According to PBEsol ΔSCF on r²SCAN+rVV10 geometries, an F atom (in C5HF6O2; bonded to C; one of 6 alike) of reacted hexafluoroacetylacetone (enol) (split into C5HF6O2 (on Ga) and H (on O)) on a-InGaZnO4 (6.9 OH/nm²) (adsorbed at a surface density of 0.86 × 10¹⁴ per cm²) (remark: not checked against measurements; one small patch, and a learned potential made the glass; the surface is metastable, as it has a lower form; other products may be lower) has a ΔEB(F 1s) vs. F bonded to C in gas-phase Hhfac, mean of 6 alike atoms of -1.09 eV.
At the r²SCAN ΔSCF level, the Ge-F pair (Ge_Ga–F_O) in monoclinic gallium(III) oxide (charge 0, on the O site with 3 Ga at 1.84 to 1.94 Å and the Ga site with 4 O at 1.84 to 1.87 Å, atom: F with 2 Ga at 1.84 to 1.93 Å and 1 O at 2.38 Å, part of the defect) (remark: such values missed their lab check, which had only other elements) shows a F 1s core-level shift with respect to F_O in the +1 charge state of -1.33 eV, a F 1s BE shift due to initial-state effects, relative to the F-on-O defect at q = +1 of -1.35 eV and a F 1s XPS shift due to final-state effects (referenced to fluorine substituting for oxygen in the +1 charge state) of 0.02 eV.
At the r²SCAN ΔSCF on r²SCAN+rVV10 geometries level, an F atom (in C5HF6O2; bonded to C; one of 6 alike) of reacted hexafluoroacetylacetone (enol) (split into C5HF6O2 (on Sn) and H (on O)) on clean rutile-SnO2(110) slab (adsorbed at a surface density of 0.78 × 10¹⁴ per cm²) (remark: not checked against measurements; other products may be lower) shows a ΔEB(F 1s) vs. F bonded to C in gas-phase Hhfac, mean of 6 alike atoms of -0.75 eV, an initial-state part of the F 1s shift (relative to F bonded to C in gaseous Hhfac, a mean over 6 such atoms) of 0.29 eV and a final-state (screening) part of the F 1s shift (relative to F bonded to C in gaseous Hhfac, a mean over 6 such atoms) of -1.04 eV.
According to r²SCAN ΔSCF on r²SCAN+rVV10 geometries, an F atom (bonded to C; one of 6 alike) of intact adsorbed hexafluoroacetylacetone (enol) on a-Al2O3 (7.2 OH/nm²) (adsorbed at a surface density of 0.90 × 10¹⁴ per cm²) (remark: not checked against measurements; one small patch, and a learned potential made the glass; the surface is metastable, as it has a lower form) has a ΔEB(F 1s) vs. F bonded to C in gas-phase Hhfac, mean of 6 alike atoms of -0.81 eV, an initial-state part of the F 1s shift (relative to F bonded to C in gaseous Hhfac, a mean over 6 such atoms) of -0.22 eV and a final-state (screening) part of the F 1s shift (relative to F bonded to C in gaseous Hhfac, a mean over 6 such atoms) of -0.59 eV.
According to PBEsol ΔSCF on r²SCAN+rVV10 geometries, an F atom (bonded to 3 Rh of the surface; one of 2 alike) of reacted ClF3 (split into Cl (on Rh) and 3 × F (on Rh)) on clean Rh(111) (adsorbed at a surface density of 1.01 × 10¹⁴ per cm²) (remark: not checked against measurements; other products may be lower) has a ΔEB(F 1s) + Φ(adsorbate-free surface), relative to the average over 3 F bonded to Cl in gaseous ClF3 of -5.10 eV.
At the RPBE ΔSCF on r²SCAN+rVV10 geometries level, an F atom (bonded to C; F-C 1.38 Å; one of 3 alike) of intact adsorbed hexafluoroacetylacetone (enol) on clean Mo(110) (adsorbed at a surface density of 0.89 × 10¹⁴ per cm²) (remark: not checked against measurements) shows a core-level F 1s binding-energy shift (relative to F bonded to C in gaseous Hhfac, a mean over 3 such atoms, after adding the adsorbate-free surface's work function) of -2.46 eV.
According to PBEsol ΔSCF on r²SCAN+rVV10 geometries, an F atom (bonded to C; one of 6 alike) of intact adsorbed hexafluoroacetylacetone (enol) on TiN(111) with a complete NH monolayer at the would-be N positions (adsorbed at a surface density of 1.08 × 10¹⁴ per cm²) (remark: not checked against measurements; an idealized termination; a bond of the surface opens) has a core-level F 1s binding-energy shift (relative to F bonded to C in gaseous Hhfac, a mean over 6 such atoms, after adding the adsorbate-free surface's work function) of -3.85 eV.
According to PBEsol ΔSCF on r²SCAN+rVV10 geometries, an F atom (bonded to Xe, and to Ti of the surface) of intact adsorbed XeF2 on hydroxylated anatase TiO2(001), with 4.7 terminal OH per nm² (coverage 0.78 per nm²) (remark: not checked against measurements; the real surface's full reconstruction is left out; at best metastable, as a reacted form is lower; less sure, as electrons probably drifted into a level that the hole pulls down) has a F 1s BE shift (reference: F attached to Xe in XeF2 vapor) of -0.82 eV.
At the RPBE ΔSCF on r²SCAN+rVV10 geometries level, an F atom (bonded to Ta, and to Ir of the surface; one of 2 alike) of intact adsorbed TaF5 on p(2×2)-O/Ir(111) (0.25 ML, fcc hollow) (adsorbed at a surface density of 0.98 × 10¹⁴ per cm²) (remark: not checked against measurements; a bond of the surface opens) shows a ΔEB(F 1s) + Φ(adsorbate-free surface), relative to the average over 5 F bonded to Ta in gaseous TaF5 of -3.82 eV.
According to PBEsol ΔSCF on r²SCAN+rVV10 geometries, an F atom (bonded to Ti, and to Ru of the surface; F-Ti 1.91 Å, F-surface Ru 2.13 Å) of intact adsorbed TiF4 on clean Ru(0001) (adsorbed at a surface density of 0.99 × 10¹⁴ per cm²) (remark: not checked against measurements) has a BE(F 1s) + Φ(adsorbate-free surface) − BE(F 1s, F bonded to Ti in TiF4 gas) of -3.49 eV.
According to HSE06 ΔSCF on r²SCAN+rVV10 geometries, an F atom (bonded to Si of the surface) of reacted hexafluorobutadiene (split into C4F5 (on Si) and F (on Si)) on Si(100)-(2×1), with one H on each dimer atom (coverage 0.85 per nm²) (remark: not checked against measurements; other products may be lower) has a F 1s core-level shift vs. gas-phase C4F6 (F bonded to C, F–C bond length 1.35 Å) of -3.38 eV.
At the r²SCAN ΔSCF on r²SCAN+rVV10 geometries level, an F atom (bonded to Si, and to Hf of the surface) of intact adsorbed SiF2 on a-HfO2 (6.7 OH/nm²) (adsorbed at a surface density of 0.84 × 10¹⁴ per cm²) (remark: not checked against measurements; one small patch, and a learned potential made the glass) shows a F 1s BE shift (reference: F attached to Si in SiF2 vapor) of -2.84 eV, an initial-state contribution to the fluorine 1s chemical shift from fluorine bonded to silicon in SiF2 vapour of -1.19 eV and a screening contribution to the F 1s binding energy shift with respect to F bound to Si in gaseous SiF2 of -1.65 eV.